First-principles data

crystal	space group	case	functional	remark	result
regular Al-O bond near the interface of Al2O3 on As-terminated In0.5Ga0.5As(001)	-	1.0 Å into the amorphous Al2O3 from interface 1, the upper As-terminated (001) face of In0.5Ga0.5As against Al2O3, total charge 0, reaction: Al-O + H2 → Al-H + H-O	RPBE	one path at one site in one model; the bonds that change differ from those named; not checked against measurements	relative energy of the initial state (zero: separated neutral site and H2 gas molecule) 0.43 eV; transition-state energy, E_TS, with the bare neutral site and H2 in the gas phase as the energy zero 2.64 eV; relative energy of the final state (zero: separated neutral site and H2 gas molecule) 2.31 eV
(2×1)-reconstructed Si(100) surface with each dimer atom capped by one H	-	B atom (in B2H5; bonded to 3 H and B, and to Si of the surface) of the adsorbed product of the step Si-H* + B2H6 → Si-B2H5* + H2, coverage = 0.85/nm2	PBEsol ΔSCF on r²SCAN+rVV10 geometries	its lab check passed, but had no case like this; the product may have lower forms; less sure, as electrons probably drifted into a level that the hole pulls down	B 1s core-level binding energy (CLBE, from the surface's pre-adsorption vacuum level, aligned to one measured peak) 194.75 eV
dissociation step *Al(CH3)2Cl → *Al(CH3)Cl + *CH3 on the (110) facet of IrAl terminated by both Al and Ir	-	-	rev-vdW-DF2	this method puts whole depositions too far uphill	energy change of the surface reaction, each species adsorbed on its own -0.21 eV
atomic molybdenum adsorbed as a layer on Si-terminated Mo3Si(110)	-	simulation cell of 1.35 nm² in the surface plane	RPBE//rev-vdW-DF2	not checked against measurements	mean energy of formation per adsorbate from Mo(s) at 0.7 per nm² 1.09 eV; mean energy of formation per adsorbate from Mo(s) at 17.7 per nm² 0.35 eV
a-InGaZnO (In:Ga:Zn = 3:2:1)	-	O atom (neighbours Zn at 1.99 Å (which has 4 O), In at 2.16 Å (5 O), In at 2.17 Å (6 O), In at 2.46 Å (3 O); 2.4 Å from the defect) at an O vacancy (charge 0; the missing O was bonded to 3 In and 1 Ga; nearest metals In at 1.4 Å, Ga at 2.1 Å, In at 2.3 Å, In at 2.6 Å and Zn at 3.3 Å)	HSE06 ΔSCF on r²SCAN geometries	not checked against measurements; a learned potential made the glass; it may ionize in a larger cell	O 1s chemical shift in binding energy, referenced to the average of all O sites in the defect-free film 0.02 eV
the gas-phase ion-pair formation e⁻ + ZnEtCl → ZnEt⁺ + Cl⁻ + e⁻	-	-	ωB97M-V//ωB97X-D3(BJ)	not checked against measurements	0 K thermochemical threshold energy 8.05 eV
epsilon1-Cu3Ge	Pmmn	(101) top surface, current along [010], single crystal with fully diffuse surfaces, with the a axis shorter than b	r²SCAN + a Boltzmann size-effect model	not checked against measurements; its bulk resistivity comes from a calculation that missed its lab check	thin-film resistivity at 295 K and 5 nm thickness 16.1 uOhm cm; thin-film resistivity at 295 K and 10 nm thickness 12.0 uOhm cm; thin-film resistivity at 295 K and 20 nm thickness 9.72 uOhm cm
elementary step CH3CH* + * → CH3C* + H* on C54-TiSi2(111) with Si termination	-	-	r²SCAN+rVV10//rev-vdW-DF2	not checked against measurements	energy change of the surface reaction, each species adsorbed on its own 0.12 eV
reaction Sn(O)H(g) → SnH(g) + O(g)	-	-	B2GP-PLYP-D3(BJ)//ωB97X-D3(BJ)	not checked against measurements	bond dissociation energy at 0 K 3.42 eV
Os	No. 194	free-standing [2-1-10] nanowire (d = 0.81 nm), longitudinal transport at 300 K, 10 atoms per period	RPBE on rescaled r²SCAN geometries	not checked against measurements; functionals differ widely on its moments; its moments gain little, and may vanish with more k-points	ballistic conductance 10.4 G₀; Sharvin conductance per unit cross section G_Sh/A 1.54 ×10¹⁵ S/m²; ratio of ballistic conductance per cross-sectional area to that of the bulk 1.32; σ/σ_bulk (same constant τ) 0.640
5-layer stack of H-MoTe2 in AbA CaC AbA CaC AbA stacking	-	stacking order: bottom → top, anions: uppercase	r²SCAN+rVV10	not checked against measurements	interlayer binding energy per van der Waals gap 21.63 meV/Å²; dipole potential step (upper vacuum relative to lower vacuum) 0.0 mV; vertical 2D polarization (up is positive) 0.000 pC/m
gas-phase reaction Mg(iPr-fmd)2 → Mg(iPr-fmd) + iPr-fmd	-	iPr-fmd: N,N'-diisopropylformamidinato	PBE0-D3(BJ)	-	interatomic distance from magnesium to the nitrogen atom of the leaving ligand in the reactant 2.057 Å; total WMBO to the leaving ligand 0.37; q_Bader(leaving ligand) in the reactant -0.86 e; non-ZPE-corrected dissociation energy to fragments in their unrelaxed geometries 446 kJ/mol
amorphous SiO2 on amorphous InGaZnO4	-	In atom (bonded to 5 O at 1.99 to 2.34 Å; 2.9 Å from the defect's centre; 0.5 Å into the amorphous SiO2 from the interface) at an O vacancy with added Cl (charge +1; 0.6 Å into the amorphous InGaZnO4 from the interface) in a stack	HSE06 ΔSCF	atoms' shifts narrowly missed their lab check; one small model of the interface; includes a wider rearrangement of the stack	defect-induced shift in the In 3d binding energy of the same atom 0.45 eV
CuAu-I ordered InGaAs2	P-4m2	vacancy of As next to a vacancy of In, an ordered alloy, in its lowest form at each charge	DD-r²SCAN	not checked against measurements	relaxation volume ΔV_rel of the 0 charge state -6.4 Å³; biaxial strain coefficient of the formation energy, (001) plane, tensile strain positive, charge state q = 0 42 meV/%; strain coefficient of the formation energy (tension positive) for uniaxial loading along [100] of the tetragonal cell with free lateral relaxation, most negative or least positive over orientations, charge 0 -21 meV/%; maximum strain derivative of the defect formation energy over orientations, uniaxial tension along [100] of the tetragonal cell, charge state 0 62 meV/%
the transition state in the aqueous cleavage of the Zn-O bond of Zn(OH)(H2O)2-OSn(OH)3 (a cluster model of an oxide of In, Ga, Zn or Sn, such as IGZO or ITO) by OH⁻	-	3 further explicit waters, etchant at 1 mol/L, hydrolysis; at this point: Zn-O breaks	ωB97M-V/SMD//B3LYP-D4	-	Zn-O Wiberg bond order (bond to the leaving group) 0.04; q_IAO(central Zn) 1.54 e; IAO charge q(O) of the leaving atom -0.95 e
the gas-phase dissociation Zr(NH2)3⁺ → Zr(NH2)2 + NH2⁺	-	-	ωB97M-V//ωB97X-D3(BJ)	not checked against measurements; a ground state's spin is unsure; spin-contaminated	E_diss at 0 K 9.87 eV
CuAl(310)	No. 12	outer planes as cut: Cu/Al/Cu/Cu at depths of 0.0/0.3/0.6/0.8 Å, axes: 12.1 × 4.1 × 6.9 Å	optB88-vdW//rev-vdW-DF2	not checked against measurements	specific surface energy (at mid-range chemical potentials) 1.5 J m-2
gaseous benzotriazole	-	N atom (bonded to H, C and N), one molecule in free space	r²SCAN ΔSCF on r²SCAN+rVV10 geometries	-	vacuum-referenced N 1s core-level binding energy calibrated against one experimental peak 406.92 eV; N 1s BE shift from N with 3 bonded H neighbors in NH3 vapor 1.40 eV; initial-state component of the N 1s binding energy shift with respect to N coordinated by 3 H atoms in gaseous NH3 3.08 eV; final-state contribution to the N 1s core-level shift relative to N bonded to 3 H in gas-phase NH3 -1.68 eV
a-InGaZnO (In:Ga:Zn = 5:1:3)	-	O atom (bonded to 1 In, 2 Ga and 1 Zn; 2.64 Å from the defect) at an O vacancy (charge 0; the missing O was bonded to 3 In and 1 Zn; nearest metals Zn at 1.6 Å, In at 2.0 Å, In at 2.2 Å, In at 2.4 Å and In at 3.6 Å)	DFT (r2SCAN)	not checked against measurements; a learned potential made the glass; it may ionize in a larger cell; with the core hole its sign may differ	initial-state O 1s binding energy relative to the average for oxygen in the defect-free film 1.07 eV; initial-state ΔBE(O 1s) vs. the same atom without the defect 0.31 eV
dissociative electron capture by gaseous SiF3(NH2) to give SiF2(NH2)⁻ and atomic fluorine	-	-	ωB97M-V//ωB97X-D3(BJ)	not checked against measurements	0 K thermochemical threshold energy 5.23 eV
O1-CoO2	-	-	RPBE//rev-vdW-DF2	not checked against measurements; has imaginary modes; open d shells are described poorly without a U	heat of formation -0.7 eV/atom
reaction CHFClI(g) + e⁻ → CHFI(g) + Cl⁻(g)	-	-	ωB97M-V//ωB97X-D3(BJ)	not checked against measurements	0 K thermochemical threshold energy -0.13 eV
the reaction RuCp2(g) + chd(g) → Ru(s) + C6H6(g) + 2 CpH(g)	-	chd: 1,3-cyclohexadiene	ωB97M(2) with measured sublimation enthalpies	the same calculation in ωB97M-V missed its lab check	heat of reaction at 298 K (ΔH) 0.61 eV
bare W(110)	-	reaction C6H13S* + H2O → HexSH + OH* at a full inhibitor layer of hexanethiol (bound by HexSH → C6H13S* + ½ H2; 6.1 per nm²), 1.48 nm² cell	rev-vdW-DF2//r²SCAN+rVV10	r2SCAN+rVV10 missed its lab check on layers' densities and losses; the reference surface relaxed to a lower form	final-state energy with products adsorbed, relative to reactants at infinite separation 0.49 eV; overall reaction energy, separated reactants to separated products 2.12 eV; E_des of the gaseous product 1.64 eV